Computed values

HSE06 predicts that a complex of substitutional N on the O site and substitutional Mo on the In site (N_O–Mo_In) in cubic In2O3 (defect charge +1, S = 1/2, In position (6 × O, d_avg = 2.19 Å), ~C1 point symmetry) has a net spin on all the In atoms of 0.03 electrons, a net spin on all the Mo atoms of 0.88 electrons, a net spin on all the N atoms of -0.07 electrons and a net spin on all the O atoms of 0.16 electrons.